Ag2Ga2SeSTe2 in C2, -0.5% biaxial strain in the (001) plane
functional: DFT-PBEsol
remark: without LO-TO splitting
highest phonon wavenumber at q = 0 (without LO–TO splitting): 316 cm-1

Zr₂LaKO₆ in Imm2, #44
functional: DFT-PBEsol
remark: without LO-TO splitting
highest phonon wavenumber at q = 0 (without LO–TO splitting): 779 cm-1

PbSnGe₃Si₃ in Pm, #6, +1.6% biaxial strain in the (001) plane, other dimensions held
functional: DFT-PBEsol
remark: without LO-TO splitting
highest phonon wavenumber at q = 0 (without LO–TO splitting): 338 cm-1

TaVWRu in P4mm, -4.5% uniaxial strain along [110], other dimensions held
functional: DFT-PBEsol
remark: without LO-TO splitting
highest phonon wavenumber at q = 0 (without LO–TO splitting): 316 cm-1

NaBC in P6₃/mmc, #194, +3% biaxial strain in the (0001) plane
functional: DFT (LDA)
remark: without LO-TO splitting
highest phonon wavenumber at q = 0 (without LO–TO splitting): 961 cm-1

PdPtTa₂ in Cmmm, #65, +1.5% biaxial strain in the (001) plane
functional: BEEF-vdW
remark: without LO-TO splitting
highest phonon wavenumber at q = 0 (without LO–TO splitting): 180 cm-1

ordered Sr₀.₅Ca₀.₅Br in R-3m, #166, -3% uniaxial strain along [1-100]
functional: hybrid DFT (HSE06)
remark: without LO-TO splitting
highest phonon wavenumber at q = 0 (without LO–TO splitting): 157 cm-1

ordered Hg₀.₂Zn₀.₈S₀.₂Te₀.₈ in R3m, #160, +1% uniaxial strain along [1-100]
functional: PET-MAD-S 1.6 (machine-learned potential)
remark: without LO-TO splitting
highest phonon wavenumber at q = 0 (without LO–TO splitting): 295 cm-1

molybdenum(VI) oxide in P6₃, #173
functional: hybrid DFT (HSE06)
remark: without LO-TO splitting
highest phonon wavenumber at q = 0 (without LO–TO splitting): 1027 cm-1
measured: MoO3 (Pnma): highest zone-centre phonon 996 cm⁻¹ (298 K, b_u Mo-O1 stretch, infrared spectroscopy)

PbCl4 in C2/c, at 3 GPa
functional: HSE06+D3(BJ)
remark: without LO-TO splitting
highest phonon wavenumber at q = 0 (without LO–TO splitting): 365 cm-1

magnesium ditelluride in Pnnm, #58
functional: DFT (r2SCAN)
remark: without LO-TO splitting
highest phonon wavenumber at q = 0 (without LO–TO splitting): 223 cm-1

Rb2LiInBr2Cl4 in P-1
functional: DFT (r2SCAN)
remark: without LO-TO splitting
highest phonon wavenumber at q = 0 (without LO–TO splitting): 335 cm-1

Ti4Ga3 in P6/mmm
functional: PET-MAD-S 1.6 (machine-learned potential)
remark: without LO-TO splitting
highest phonon wavenumber at q = 0 (without LO–TO splitting): 350 cm-1

Y3Co2Ga in P4/mmm, -2.25% biaxial strain in the (001) plane
functional: DFT (r2SCAN)
remark: without LO-TO splitting
highest phonon wavenumber at q = 0 (without LO–TO splitting): 188 cm-1

ordered ZnS₀.₅Te₀.₅ in P3m1, #156, +1.2% biaxial strain in the (11-20) plane
functional: DFT-PBEsol
remark: without LO-TO splitting
highest phonon wavenumber at q = 0 (without LO–TO splitting): 316 cm-1

CuSr₂ in Pnnm, #58, on the lattice of Sr2Au
functional: DFT (r2SCAN)
remark: without LO-TO splitting
highest phonon wavenumber at q = 0 (without LO–TO splitting): 128 cm-1